First-principles data

| Crystal | Space group | Functional | Remark | ΔE$_f$ [eV per atom] |
|---|---|---|---|---|
| CdZn3SeS2Te | Cm | PET-OMAD-S (machine-learned potential) | - | -0.6 |
| La$_2$Si | Cmcm | r2SCAN+SOC | - | -0.6 |
| Cd4STe3 | Pmn21 | DFT (LDA) | doubtful: it includes the strain energy of another functional's geometry | -0.4 |
| Cs2MgH4 | I4/mmm | WC | - | -0.3 |
| CdMgSi$_2$Sb$_2$As$_2$ | C2 | hybrid DFT (HSE06) | - | -0.2 |
| In$_2$ZrHf$_3$C$_2$ | P3m1 | hybrid DFT (HSE06) | doubtful: it includes the strain energy of another functional's geometry | -0.8 |
| KZn4P3 | R-3m | PET-OMat-S+D3(BJ) (machine-learned potential) | - | -0.3 |
| H$_2$Hg$_2$O$_3$ | P-3m1 | PBEsol+D3(BJ) | - | -0.6 |
| NbTa$_2$Sb | Ama2 | hybrid DFT (HSE06) | doubtful: it includes the strain energy of another functional's geometry | -0.3 |
| Al4S4TeSe | Imm2 | DFT (LDA) | - | -1.0 |
| PbSi$_9$ | Imm2 | AM05 | doubtful: it includes the strain energy of another functional's geometry | 0.1 |
| SnTiScN | P-3m1 | rev-vdW-DF2 | - | -1.3 |
| BiAuOTe | P4/nmm | DFT (r2SCAN) | - | -0.5 |
| SrAuSi | P63/mmc | DFT (LDA) | doubtful: it includes the strain energy of another functional's geometry | -0.7 |
| AlSb$_2$O$_4$Br | P4/mmm | DFT (LDA) | - | -1.9 |
| CsAgO2 | C2/c | MS2 | - | -0.8 |
| SnPdYLi | F-43m | DFT (r2SCAN) | - | -0.9 |
| Pt$_2$Hf | I4/mmm | r2SCAN+D3(BJ)+SOC | - | -1.1 |
| Mo$_2$ZrB$_2$ | I4/mmm | DFT (r2SCAN) | - | -0.5 |
| MgYZn2Ga | I-4m2 | OFR2 | - | -0.4 |
| Zr$_2$HfC | Cmmm | DFT (r2SCAN) | - | -0.5 |
| Al$_2$Sc$_4$CN | P-3m1 | DFT (PBEsol) | - | -0.8 |
| CuTeF$_6$ | Fm-3m | DFT (PBEsol) | - | -1.8 |
| GePb$_2$ | P3m1 | DFT (r2SCAN) | - | 0.3 |
| PdCoMn$_4$ | P4/mmm | DFT (PBEsol) | doubtful | 0.0 |
| Heusler GaNi$_2$Zr | Fm-3m | PET-OMat-S (machine-learned potential) | - | -0.5 |
| Ta2AgGa5 | P4/mmm | DFT (PBEsol) | - | 0.0 |
| In$_2$Ni$_3$Ge | P6/mmm | RPA@r2SCAN | - | -0.2 |
| Cd$_4$Se$_3$O | P-43m | vdW-DF-cx | - | -0.6 |
| Y$_2$CaO$_4$ | Cmcm | r2SCAN+D3(BJ) | - | -3.7 |
| PbSi5C2 | Amm2 | PET-OMAD-S (machine-learned potential) | - | 0.5 |
| Sc$_2$LaNC$_2$ | P-3m1 | hybrid DFT (HSE06) | - | -0.4 |